| crystal | case | method | remark | change in adsorption energy from the clean surface (positive if weaker) [eV] |
|---|---|---|---|---|
| CH$_{2}$CH$_{2}$OH adsorbate on Ru(0001) predosed with 1.3 dmbd per square nanometre | 1.59 nm² cell, dmbd: 2,3-dimethylbutadiene | optB88-vdW//rev-vdW-DF2 | the same calculation in rev-vdW-DF2 missed its lab check on clean surfaces; the clean surface's cell may differ in width | 0.13 |